Task: estimate the DFT-LDA result for GaAlBSb3 (Cm).
Answer: volume per atom 23.4 Å³/atom

Task: estimate the PET-MAD-S 1.6 (machine-learned potential) result for LiInTe2 (I4/mcm).
Answer: volume per atom 29.6 Å³/atom

Q: What does EAM (force field) give for CoCuAl5 (Cm)?
A: The volume per atom is 15.2 Å³/atom.

Task: estimate the GFN1-xTB (tight binding) result for ordered GaP0.4As0.6 (Cm) (+3% strain applied along the [100] axis).
Answer: volume per atom 23.7 Å³/atom